Computed values

PBEsol run on ZnS (wurtzite), Cd content 50% of cation sites, 0 GPa, Zn24Cd24S48 quasirandom supercell, single configuration, one polar domain (remark: not checked against measurements; uncertain, as one strain is very soft) finished: d33 = 4.9 pm/V, d31 = -2.7 pm/V, d15 = -7.1 pm/V